Calculated properties

## Bi2InSbTe6, sheet
DFT-r2SCAN results
lattice parameter along the a axis: 4.347 angstrom
unit-cell edge length b: 7.538 angstrom
height difference Δz between the highest and lowest atoms: 7.427 angstrom

## anti-ThCr2Si2-type La₂BiO₂, C_O center, 10% C
DFT-PBEsol results
lattice parameter along the a axis: 4.032 angstrom
unit cell dimension c: 14.36 angstrom
avg. dopant–NN distance (4 neighbors): 2.344 angstrom
volume change per atom: 2.278 %

## SnC (Fm-3m)
DFT-PBEsol results
lattice parameter along the a axis: 4.734 angstrom
volumetric mass density: 8.182 g/cc
mean NN distance: 2.367 angstrom
smallest interatomic separation: 2.367 angstrom

## Cd₃SSe₂ (Cm), As_S center (site 1 of 2), 1 in 6
DFT-r2SCAN results
lattice parameter along the a axis: 15.77 angstrom
unit-cell edge length b: 4.313 angstrom
unit cell dimension c: 10.22 angstrom
avg. dopant–NN distance (4 neighbors): 2.629 angstrom
volume change per atom: 0.678 %

## Nb₃CN₂ (Immm)
DFT-PBE results
lattice parameter along the a axis: 3.132 angstrom
unit-cell edge length b: 4.423 angstrom
unit cell dimension c: 9.525 angstrom
volumetric mass density: 8.023 g/cc
mean NN distance: 2.187 angstrom
smallest interatomic separation: 2.159 angstrom

## ScInN₂ (R3̄m), Ga_In center, 1 in 8
DFT-PBE results
lattice parameter along the a axis: 3.253 angstrom
unit cell dimension c: 31.57 angstrom
avg. dopant–NN distance (6 neighbors): 2.245 angstrom
volume change per atom: -1.541 %

## L21 Co₂FeSi, Ga_Si center, 1 in 8
DFT-PBE results
lattice parameter along the a axis: 5.634 angstrom
avg. dopant–NN distance (8 neighbors): 2.486 angstrom
volume change per atom: 0.755 %

## Ga2SeS (P-6m2)
PBE+D3(BJ) results
lattice parameter along the a axis: 3.697 angstrom
unit cell dimension c: 15.62 angstrom